{"compound": "4H-silicon carbide", "space_group": "#186", "system": "Cl-on-C substitution neighboring interstitial H, 4H polytype, charge -1, C1 but nearly Cs symmetry, atom: the defect's H, with 4 Si as neighbours", "method": "r²SCAN", "largest wavenumber from the one-atom partial Hessian (rest of the lattice frozen) [cm-1]": 2162, "single-atom vibrational frequency along the axis of intermediate stiffness with all other atoms frozen [cm-1]": 1393, "single-atom vibrational frequency in the softest direction with all other atoms frozen [cm-1]": 1382}
{"compound": "aqueous Y(OH)2(H2O)-OY(OH)2(H2O) + OH⁻ reaction (Y–O cleavage, Y2O3 cluster model)", "system": "hydrolysis reaction, 3 additional explicit waters, etchant concentration 1 mol/L", "method": "LC-ωPBE-D3(BJ)/SMD//B3LYP-D4", "remark": "this method missed its lab check; includes the metal's uptake of water; the metal may hold too few waters; forms with a further bridge, which can be much lower, were left out", "free energy of the pre-reaction complex with respect to the isolated reactants at 25 °C [kJ/mol]": -60.7, "activation free energy ΔG‡ for breaking the Y-O bond at 25 °C (referenced to infinitely separated reactants) [kJ/mol]": -29.2, "Gibbs free energy of the product complex relative to the separated reactants at 25 °C [kJ/mol]": -34.1}
{"compound": "amorphous InGaO_x (In/Ga = 1/2)", "system": "sample 1, generated by quenching, no defect introduced", "method": "LAK ΔSCF on r²SCAN geometries", "remark": "such values missed their lab check; a learned potential made the glass", "change in mean BE(O 1s) − mean BE(In 3d) vs. crystalline In2O3 [eV]": 0.12, "shift in mean XPS binding energy difference (O 1s − Ga 2p), referenced to crystalline β-phase Ga2O3 [eV]": -0.28}
{"compound": "amorphous In-Ga-Zn oxide (In:Ga:Zn = 4:2:3)", "system": "O atom (neighbours Ga at 1.89 Å (which has 5 O), In at 2.08 Å (6 O), In at 2.12 Å (6 O); 2.73 Å from the defect) at interstitial H (charge -1; as H on metal; nearest metals In at 1.7 Å, In at 2.4 Å, In at 3.1 Å, Zn at 3.3 Å and Zn at 3.6 Å)", "method": "r²SCAN", "remark": "not checked against measurements; a learned potential made the glass; usually not the lowest form at this charge; without the cell's charged background, about 0.2 eV higher per unit of positive charge; with the core hole its sign may differ", "ΔEB(O 1s, initial state) with respect to the pristine-film O average [eV]": -0.15, "initial-state O 1s core-level binding energy shift relative to the same atom in the defect-free structure [eV]": -0.69}
{"compound": "wurtzite BeO", "space_group": "P63mc", "system": "P on Be's site", "method": "DD-RSH-CAM", "remark": "a charge may not be stable", "spectral width of the emission at T = 300 K (h⁺ capture, initial q = 0) [eV]": 1.09}
{"compound": "addition channel of the gas-phase OsO4 + Si2H6 reaction leading to OsO2(SiH3O)2", "method": "PW6B95-D3(BJ)//ωB97X-D3(BJ)", "remark": "not checked against measurements", "molar reaction enthalpy ΔrH at T = 298 K [kJ/mol]": -278.1}
{"compound": "amorphous InGaZnO_x (In/Ga/Zn molar ratio 2/2/1)", "system": "O atom (bonded to 1 In and 2 Ga at 1.80 to 2.15 Å), sample 5, generated by quenching, no defect introduced", "method": "r²SCAN with semicore states", "remark": "such values missed their lab check; a learned potential made the glass", "C_Q(¹⁷O) [MHz]": 5.20}
{"compound": "Σ35 (513)[11-2] symmetric tilt grain boundary in diamond-cubic Si", "method": "r²SCAN", "remark": "not checked against measurements", "excess energy of the grain boundary per unit area [J/m2]": 0.454, "excess volume normalized by grain boundary area [angstrom]": 0.10}
{"compound": "gaseous IrI2", "method": "ωB97M-V//PBE0-D3(BJ)", "remark": "spin-orbit coupling is treated only roughly", "E(BS doublet) − E(quartet) [kJ/mol]": 54.5}
{"compound": "Si36N22C28H54 model of a-SiCN:H at 39 at% H", "system": "reaction Si-N + H2 → Si-H + H-N of one molecule with one Si-N bond, at one 1.77 Å bond picked for a low product, with the attacked Si bonded to 1 H, 1 N and 2 C, and the leaving N to 1 H and 2 Si at angles of 114° and 121° to the bond", "method": "transition-state theory on r²SCAN+rVV10", "remark": "not checked against measurements; the glass is a bond-switching model; no tunnelling or back reaction", "log10 of the pre-exponential factor in s⁻¹ at 25 °C, including the zero-point contribution": 9.0, "log10(k/s⁻¹) at 400 °C, with the molecule already next to the bond": -7.9, "log₁₀ k_eff (effective rate per bond in s⁻¹, equilibrium with 1 bar gas, 400 °C)": -10.2, "log10 of the pre-exponential factor in s⁻¹ at 400 °C, including the zero-point contribution": 8.9, "log10(k/s⁻¹) at 900 °C, with the molecule already next to the bond": -0.9, "log₁₀ k_eff (effective rate per bond in s⁻¹, equilibrium with 1 bar gas, 900 °C)": -3.1}
{"compound": "gas-phase dissociative electron attachment e⁻ + MoCp(OMe) → MoCp⁻ + OCH3", "method": "PBE0-D3(BJ)//ωB97X-D3(BJ)", "remark": "not checked against measurements", "thermochemical threshold at 0 K [eV]": 3.76}
{"compound": "hafnon (hafnium orthosilicate)", "system": "Bi-on-Hf substitution", "method": "DD-RSH-CAM", "remark": "this method missed its lab check", "highest stable charge state [e]": 1, "lowest stable charge state [e]": -1}
{"compound": "antipolar o-Hf0.5Zr0.5O2 (Pbca) with Ce substituted at 25% of the cation sites", "system": "zero external stress, random alloy modelled by one Hf12Zr12Ce8O64 SQS", "method": "r²SCAN+rVV10", "shortest lattice parameter of the pseudocubic cell [angstrom]": 5.140, "intermediate pseudocubic lattice parameter [angstrom]": 5.172, "longest edge of the pseudocubic cell [angstrom]": 5.310}
{"compound": "bare Ru(0001) surface", "system": "isopropoxodimethylaluminium adsorbed on a full inhibitor layer of aniline (bound by aniline → C6H6N* + ½ H2; 1.9 per nm²), less one molecule per cell,, simulation cell cross-section 1.57 nm²", "method": "rev-vdW-DF2//r²SCAN+rVV10", "remark": "not checked against measurements", "molecular adsorption energy, E(surface + molecule) − E(surface) − E(molecule) [eV]": -2.04}
{"compound": "hydrogen interstitial near the heterointerface of an amorphous HfO2 film on amorphous InGa3Zn2O8", "system": "amorphous InGa3Zn2O8 layer, 0.9 Å away from interface 1, bonded to 1 oxygen atom(s) when the charge is +1 and 1 when it is -1", "method": "HSE", "remark": "one site in one model; the H stays a proton, with its electrons on the stack's own atoms; this method missed its lab check", "115In isotropic hyperfine interaction at the main spin-bearing atom, charge state 0 [MHz]": 4649.9}
{"compound": "the reaction Mo((CH3)3CN)2(NH)* → Mo((CH3)3CN)2* + NH* on Mo/N-terminated β-Mo2N(001)", "method": "r²SCAN+rVV10//rev-vdW-DF2", "remark": "the same calculation in rev-vdW-DF2 missed its lab check", "forward barrier Ea,fwd, referenced to the adsorbed reactant [eV]": 1.21}
{"compound": "monoclinic InGaZnO4 (IGZO)", "space_group": "#10", "system": "Zn on the Ga site, Ga and Zn ordered in rows, charge +1, spin 1, about Cs symmetry, nucleus: In with 6 O at 2.15 to 2.23 Å, 4.66 Å from the atom with the most spin", "method": "HSE", "remark": "the isotropic part lacks core polarization", "principal ¹¹⁵In hyperfine coupling constant of smallest magnitude [MHz]": -20.4, "intermediate-magnitude principal value of the ¹¹⁵In hyperfine tensor [MHz]": -21.1, "¹¹⁵In HFC tensor principal value of greatest magnitude [MHz]": -21.5}
{"compound": "the Σ13 (111) twist grain boundary in fcc Ir", "method": "GGA-PBEsol", "remark": "not checked against measurements", "work of separation (W_sep) [J/m2]": 4.44}
{"compound": "hydroxylated α-cristobalite SiO2(101) (4.9 single silanols/nm²)", "system": "reaction O-H* + MoO2Cl2 → O-MoO2Cl* + HCl at a full inhibitor layer of (dimethylamino)trimethylsilane (bound by SiMe3(NMe2) + H* → SiC3H9* + C2H7N; 2.5 per nm²), less one molecule per cell,, surface cell area 1.63 nm², p = 10 Pa", "method": "transition-state theory on ωB97M-V//r²SCAN+rVV10", "remark": "not checked against measurements; with estimated vibrations", "Arrhenius activation energy at 400 °C, relative to the adsorbed state [eV]": 0.95, "decadic logarithm of the rate coefficient in s⁻¹ for reaction out of the adsorbed state at 400 °C": 6.1, "common logarithm of the rate coefficient for the reverse process (per second) at 400 °C": 9.2, "log10 of the reactive sticking probability at 400 °C": -6.5}
{"compound": "a free-standing (110) film of 7 cation layers cut from tetragonal (P42/nmc) Hf0.5Zr0.5O2", "system": "indexed on a 3.6 × 3.6 × 5.2 Å cell, Hf and Zr in alternate planes, bare", "method": "r²SCAN+rVV10", "remark": "not checked against measurements; the film left that phase as it relaxed, and what it became depends on the search", "surface excess energy per unit area relative to the parent crystal, averaged over both sides [J/m2]": 1.625, "excess energy over the monoclinic bulk crystal (space group P21/c) [meV per cation]": 474.9, "absolute electrostatic potential energy difference between the vacuum regions on either side of the slab [eV]": 0.10}
{"compound": "gas-phase dissociation ZrF4(OMe2)⁻ → ZrF4⁻ + Me2O", "method": "ωB97M-V//ωB97X-D3(BJ)", "remark": "not checked against measurements; the ion is at best metastable; a dipole-bound anion wouldn't show in this basis", "energy of dissociation at 0 K [eV]": 0.24}
{"compound": "pristine Cu(111)", "system": "N atom (bonded to H and 2 C, and to Cu of the surface) of intact adsorbed HNMe2, θ = 1.14 nm⁻²", "method": "PBEsol ΔSCF on r²SCAN+rVV10 geometries", "remark": "not checked against measurements", "core-level N 1s binding-energy shift (relative to N bonded to H and 2 C in gaseous HNMe2, after adding the adsorbate-free surface's work function) [eV]": -0.16}
{"compound": "added V atom in a-Ru50Ta50", "system": "initial guess: largest voids, structure relaxed, mean across sites", "method": "RPBE on r²SCAN geometries", "remark": "the same calculation in r2SCAN missed its lab check; a learned potential made the glass; single hops understate the barrier to diffusion", "lowest single-hop migration barrier [eV]": 1.22}
{"compound": "[Ni(C6H5O7)(OH)(H2O)2]²⁻(aq)", "system": "octahedral, triplet, ligand bound by 1 alcohol OH and 2 carboxyl O, protonated at coordinated alcohol O; ligand, in any protonation state: citrate", "method": "ωB97M-V/SMD//B3LYP-D4 with no outer waters", "partial charge on Ni from IAO population analysis [e]": 1.37, "intrinsic atomic orbital charge on the citrate ligand [e]": -2.68, "mean IAO charge of the aqua ligands [e]": 0.07, "intrinsic atomic orbital (IAO) charge of the hydroxo ligand [e]": -0.82, "IAO charge on the most positive H [e]": 0.427, "spin density condensed to the nickel atom": 1.76}